crystal, symmetry, theory, remark, electron band mass [m_e]
Sr2CuPdCl8, Fmmm, r2SCAN, not the ground state, 1.10
TiSi3C4, "P3m1, No. 156", r2SCAN, -, 0.92
Mg6SSe2Te3, "Pm, No. 6", r²SCAN+D4, -, 0.25
KRhSe2, "R3m, No. 160", PBEsol, -, 0.31
AlScIn2N4, R-3m, PBEsol, doubtful: two programs disagree under PBEsol, 0.48
InGa2Al2N5, R3m, HSE06, -, 0.24
PbAl2O4, P6322, r2SCAN, -, 0.90
CaFe2S4, "I4/m, No. 87", MS-PBEl, doubtful, 2.13
ordered Mg0.2Cd0.8O, "I-4, No. 82", r²SCAN+D4, -, 0.15
GeSi4C4Sn, "I-4, No. 82", optB88-vdW, -, 0.30
K2LaYTe4, "P2/m, No. 10", r2SCAN, doubtful, 0.54
Na2YAgI5Br, P1, HSE06, doubtful, 1.23
Mg4N2Se, "Cmcm, No. 63", PBEsol, -, 0.14
Sc2CF2, R-3m, mBJ, doubtful, 0.97
ZrSiC2, "P3m1, No. 156", WC, doubtful, 0.23
Rb2K3AuO2Te, "Pmm2, No. 25", PBEsol, doubtful, 0.90
Sn3SeS5, "R3, No. 146", SCAN+rVV10, -, 0.41
Zn2SnS2Se, "P3m1, No. 156", PBEsol, doubtful, 0.15
Ba4ZrSnO8, "Cmmm, No. 65", PBEsol, -, 0.51
PTaO4, "Cm, No. 8", r²SCAN+D3(BJ)-ATM, doubtful, 0.69
MgGeN2O8, "C2/m, No. 12", PBEsol, -, 0.46
Cu2InGaO4, "Pnnm, No. 58", TM, -, 0.49
Cs2HOCl, "P21/m, No. 11", mTASK, -, 0.69
KInO2, "P-3m1, No. 164", r2SCAN, -, 0.33